gadolinium orthogallate in Pnma
functional: DFT-r2SCAN
elastic tensor component C11: 282 GPa
elastic tensor component C12: 146 GPa
elastic tensor component C13: 143 GPa
elastic tensor component C22: 300 GPa
elastic tensor component C23: 145 GPa
elastic tensor component C33: 320 GPa